With r2SCAN, we obtain for CaPb$_2$SnTe$_4$ (R$\bar{3}$m, no. 166) (temperature: 300) a κ$_L$ along the highest-κ direction at 300 K (r2SCAN, BTE) of 0.73 W/m-K, an average lattice thermal conductivity κ$_L$ at 300 K without isotope scattering (Boltzmann transport equation, r2SCAN) of 0.69 W/m-K, a τ$_{4ph}$⁻¹/τ$_{tot}$⁻¹ for heat-carrying modes (r2SCAN-BTE, T = 300 K) of 20.1 %, a mean free path above which phonons carry half of the heat at 300 K (Boltzmann transport, r²SCAN) of 4.6 nm, a lattice thermal conductivity along the a axis at 300 K from the Boltzmann transport equation with r2SCAN of 0.73 W/m-K and a lattice contribution to the thermal conductivity along b at 300 K (Boltzmann transport, r2SCAN meta-GGA) of 0.73 W/m-K.